## Mg2ScPd2 (P-3m1, #164), Ag dopant on a Mg site (Ag_{Mg}), on 1 of 12 sublattice sites
r2SCAN+SOC results
remark: doubtful: it includes the strain energy of another functional's geometry
ΔE_sub: 0.5 eV

## CaZrIr4Si4 (P4/mmm), Pt substituting for Ir, 1 in 12
BEEF-vdW results
remark: doubtful: it includes the strain energy of another functional's geometry
ΔE_sub: 0.2 eV

## Tl2CO3 (C2/m), (001) surface, 12.8 Å film
hybrid DFT (HSE06) results
calculated min. direct gap: 4.326 eV

## Sr2Ni3 (Immm), (100) surface, 6.3 Å film
DFT (r2SCAN) results
work function Φ: 2.7 eV

## Sc5Ga2N7 (C2/m), (100) surface, 9.8 Å film
r2SCAN+SOC results
remark: doubtful: the cell, or its vacuum, may be too small for this result
surface energy γ: 1.6 J/m^2

## Ag2CdSnS3Se (Cm, #8)
MACE-MPA-0 (machine-learned potential) results
shear modulus (VRH average): 12.34 GPa
VRH Young's modulus: 33.96 GPa
ν_VRH: 0.376

## Ba2BiTaO6 (R-3), Ni substituting for Bi, 1 in 4
DFT (r2SCAN) results
remark: doubtful: the moment doesn't fit the electron count, so bands are partly filled on this k-mesh
cell spin magnetic moment: 2.25 μ_B
highest spin magnetic moment among all atomic sites: 1.725 μ_B

## Hf4GePN2 (P-6m2, #187), neutral vacancy on the P sublattice (V_{P}), 32 atoms per supercell, pure elements as reference
hybrid DFT (HSE06) results
remark: doubtful: it includes the strain energy of another functional's geometry
formation enthalpy: 3.4 eV

## PdNi2Si3 (P4mm, #99), Sn dopant on a Si site (Sn_{Si}) (site 1 of 6), on 1 of 24 sublattice sites
DFT (r2SCAN) results
cell parameter a: 3.216 Å
cell parameter along the c axis: 14.57 Å
doped-site bond distance d_avg, averaged over the 10 nearest neighbours: 2.694 Å
relative change in mean atomic volume: 1.805 %

## RhAl6Ge2 (P-62m, #189), (10-10)-oriented surface, t_film = 17.5 Å
DFT (LDA) results
remark: doubtful: it includes the strain energy of another functional's geometry
surface energy γ: 0.9 J/m^2

## GaPO2S2 (P1, #1), Sb dopant on a S site (Sb_{S}) (site 1 of 2), on 1 of 12 sublattice sites
optB86b-vdW results
remark: doubtful: it includes the strain energy of another functional's geometry
ΔE_sub: 2.3 eV

## Sr2LaRh (R3m, #160)
DFT (r2SCAN) results
cell parameter a: 4.210 Å
cell parameter along the c axis: 31.82 Å
volumetric mass density: 4.254 g/cm3
average nearest-neighbor distance ⟨d_NN⟩: 3.209 Å
minimum interatomic distance: 2.767 Å

## c-Zr3N4 (I-43d), Ni substituting for Zr, 1 in 12
DFT-PBEsol results
cell parameter a: 6.694 Å
doped-site bond distance d_avg, averaged over the 8 nearest neighbours: 2.330 Å
relative change in mean atomic volume: -0.399 %

## WVO4 (I41md)
PBEsol+DMFT results
maximum long-time d-shell magnetic moment in the paramagnetic phase: 0.427 μ_B
highest instantaneous on-site magnetic moment of the d electrons: 1.601 μ_B
effective mass enhancement: 1.410

## MnAgZn (P4/nmm)
DFT (LDA) results
near-Fermi-level density of states (DOS, window half-width ≈ 0.2 eV): 0.562 states/eV per atom

## Ta3W2Ru (P4/mmm), (101) surface, 12.1 Å film
HISS+SOC results
remark: doubtful: it includes the strain energy of another functional's geometry
surface energy γ: 3.8 J/m^2

## NiAs-type titanium monosulfide, Se dopant on a S site (Se_{S}), doped with 12.5% selenium
DFT-PBEsol results
near-Fermi-level density of states (DOS, window half-width ≈ 0.4 eV): 0.568 states/eV per atom

## D022 VPd3, In dopant on a Pd site (In_{Pd}) (site 2 of 2), on 1 of 24 sublattice sites
hybrid DFT (HSE06) results
remark: doubtful
cell spin magnetic moment: 17.45 μ_B

## Sc3Pt2, (10-10) thin film, around 12 angstroms thick, outermost platinum swapped out for silver
vdW-DF3-opt2 results
calculated bandgap energy: 0.0 eV

## dicalcium plumbide (Ca2Pb) (Pnma, #62), (100)-oriented surface, t_film = 14.7 Å
DFT-PBEsol results
surface energy γ: 0.7 J/m^2

## UPbO4 (Pbcm), Ga substituting for Pb, 1 in 4
DFT-PBEsol results
cell spin magnetic moment: 0.999 μ_B
highest spin magnetic moment among all atomic sites: 0.381 μ_B

## Sc8SnSb5 (I-4, #82), As dopant on a Sb site (As_{Sb}) (site 1 of 2), on 1 of 10 sublattice sites
TM results
remark: doubtful: it includes the strain energy of another functional's geometry
ΔE_sub: -0.5 eV

## ordered SnHf0.75Zr0.25S3 (Pm, #6)
DFT (r2SCAN) results
directional harmonic mean hole mass ⟨1/m_h*⟩⁻¹: 0.670 m_e
ΔH_mix relative to SnZrS3 (Pnma) and SnHfS3 (Pnma): 0.213 meV atom⁻¹

## Y6AuAg5 (P2/m)
DFT (r2SCAN) results
average volume per atom: 24 Å^3/atom

## ScCoGe, (10-10) thin film, film thickness ~11 Å, plane indexed on the ordered lattice
hybrid DFT (HSE06) results
calculated bandgap energy: 0.0 eV

## Ru2CoNi2Al5 (P4mm, #99), (110)-oriented surface, t_film = 8.3 Å
DFT-PBEsol results
surface energy γ: 2.2 J/m^2

## MgYNi2Si2 (P-3m1), (11-20) surface, 8.1 Å film
hybrid DFT (HSE06) results
remark: doubtful: it includes the strain energy of another functional's geometry
surface energy γ: 1.5 J/m^2

## MnNi6Cd (P4/mmm, #123)
MGGAC results
net magnetization: 0.9 Bohr magnetons per atom

## CaAg6Al6 (C2/m), Cd substituting for Ag (site 3 of 3), 1 in 12
DFT (LDA) results
remark: doubtful: it includes the strain energy of another functional's geometry
ΔE_sub: 0.6 eV

## FeRh2Co (I-4m2), neutral Rh vacancy (site 2 of 2), 32-atom cell, from the pure elements
DFT-PBEsol results
formation enthalpy: 2.1 eV

## Ta2MnFe (Fm-3m, #225)
r2SCAN+rVV10 results
near-Fermi-level density of states (DOS, window half-width ≈ 0.2 eV): 0.618 states/eV per atom
Fermi-surface average of v_F: 3.413 10⁵ m/s
spin polarization ratio near the Fermi energy: 64.07 %
highest spin magnetic moment among all atomic sites: 1.530 μ_B

## LuHCl (R-3m, #166), ultrathin sheet, 3-layer slab
LDA (VWN) results
near-Fermi-level density of states (DOS, window half-width ≈ 0.2 eV): 0.145 states/eV per atom